DFT results

Q: What does HSE06 hybrid DFT give for vacant N site near the boundary between SiO2 and GaN(1-100) (4.4 Å inside the GaN layer from interface no. 2, 4-fold Ga coordination) (remark: one site in one model; a metastable level; this method missed its lab check)?
A: The vertical level above valence band of GaN (charge +2 to +1) is 1.29 eV, the relaxation energy after the vertical transition (charge +2 to +1) is 0.96 eV, the vertical level above valence band of GaN (charge +1 to +2) is -0.38 eV, the relaxation energy after the vertical transition (charge +1 to +2) is 0.71 eV and the mass-weighted displacement ΔQ between the charge states (+2/+1) is 3.8 amu^½ Å.